[HSE06] tetragonal MgOs2O6 (space group P42/mnm, tetragonal): calculated band gap = 1.52 eV
[r²SCAN+U] tetragonal CsFeO2 (space group P42/ncm, tetragonal): formation energy = -1.68 eV per atom
[r²SCAN] tetragonal BaAu2SiS4 (space group P422, tetragonal): density = 5.85 g/cm³, cohesive energy = 4.15 eV/atom
[r²SCAN+rVV10] triclinic NiSe4 (space group P1, triclinic): volume = 22.8 Å³ per atom
[r²SCAN+rVV10] TeSO (space group P21): calculated band gap = 0.00 eV
[r²SCAN] ZnTa2N4 (space group R-3): density = 7.60 g/cm³, energy above competing phases = 96 meV/atom, cohesive energy = 6.15 eV/atom
[r²SCAN+rVV10] cubic Zr4CoPd4Sn4 (space group P-43m, cubic): volume = 19.9 Å³ per atom
[r²SCAN+U] W2O5 (space group P2/m): largest atomic moment = 0.66 μB, magnetisation = 0.00 T, size of the spin polarisation at Fermi level = 0.00 %, lead of parallel spins over the best other order = -11.2 meV per magnetic atom